Computed values

compound  space group  case  theory  E_vac − E_CBM [eV]
orthorhombic Na2MgCl4 (sodium magnesium chloride)  Pbam, no. 55  (010) surface plane, Cl-terminated, with Mg beneath, from the bulk band edges  r²SCAN  2.0
Cu2CdSnTe3Se  Cm  (010) surface, ending in CdSnTeSe over Cu, from the bulk band edges  HSE06  4.6
Cu2GeO3  Cc  (010) surface, ending in O over Cu, from the bulk band edges  r²SCAN  4.5
orthorhombic Ca3AlP3 (calcium aluminum phosphide)  Pnma, no. 62  (001) surface plane, terminated by a half layer of Ca, with Ca beneath, from the bulk band edges  r²SCAN  1.4